Simulation summary

PET-MAD-S 1.6 (machine-learned potential) predicts that In5Ga3P4As4 in R3m has a bulk modulus of 63 GPa.